DFT results

| Compound | Case | Method | Remark | Arrhenius parameter E_a for the rate constant from the adsorbed state at 250 °C [eV] | Decadic logarithm of the rate coefficient in s⁻¹ for reaction out of the adsorbed state at 250 °C | log10 of the reaction probability per impingement at T = 250 °C |
|---|---|---|---|---|---|---|
| a-SiO2 (4.1 OH/nm²) | reaction O-[C3H9Si]* + Ru(EtCp)2 → O-Ru(EtCp)* + [C3H9Si]EtCp (Ru(EtCp)2 = bis(ethylcyclopentadienyl)ruthenium) at a full inhibitor layer of (diethylamino)trimethylsilane (bound by SiMe3(NEt2) + H* → SiC3H9* + C4H11N; 2.8 per nm²), 1.45 nm² slab cell, gas phase at 10 Pa | transition-state theory on rev-vdW-DF2//r2SCAN+rVV10 | not checked against measurements; a structure isn't fully relaxed; from a constrained structure, not a true saddle; one patch of a glass that a learned potential made; the slab has a lower form; with estimated vibrations | 2.84 | -16.3 | -30.5 |